Computed values

γ-Si3N4 [Fd-3m] / AM05 (remark: doubtful: it includes the strain energy of another functional's geometry) / energy difference ΔE with respect to the P63/m phase: 69.65 meV/atom
trigermanium tetranitride [I-43d] / revTPSS / energy difference ΔE with respect to the P63/m phase: 40.06 meV/atom